First-principles data

formula & method & energy change from the start [eV] \\
\hline
Si: the Si(001) surface with 2 Sn and 2 H added, structure 906c4e & r2SCAN & -3.38 \\